Computed values

compound; symmetry; method; energy of formation [eV per atom]
Cs2W3O12Te; P63, No. 173; DFT (r2SCAN); -2.2
CaNaSb; F-43m, No. 216; DFT (r2SCAN); -1.0